DFT results

GGA-PBEsol predicts that LaHg3Al in I4mm (+1% biaxial strain in the (001) plane, other dimensions held) (remark: without LO-TO splitting) has a maximum zone-center phonon frequency (no LO-TO splitting) of 298 cm-1.